First-principles data

Q: What does RPBE give for a substitutional rhenium impurity at the aluminum site (Re_Al) in NiAl (space group Pm-3m) (remark: not checked against measurements; it's magnetic in only some functionals)?
A: The formation energy relative to the most stable Re site in the extreme Ni-rich limit, where a native defect has zero formation energy is 0.09 eV, the formation energy relative to the most stable Re site in the extreme Al-rich limit, where a native defect has zero formation energy is 1.90 eV and the formation energy above that of the most favorable Re site, for chemical potentials at the middle of their allowed range is 1.00 eV.

Q: What does RPBE give for a substitutional rhenium impurity at the aluminum site (Re_Al) in RuAl (space group Pm-3m) (remark: not checked against measurements)?
A: The formation energy relative to the most stable Re site in the extreme Ru-rich limit, where a native defect has zero formation energy is 0.00 eV, the formation energy relative to the most stable Re site in the extreme Al-rich limit, where a native defect has zero formation energy is 0.00 eV and the formation energy above that of the most favorable Re site, for chemical potentials at the middle of their allowed range is 0.00 eV.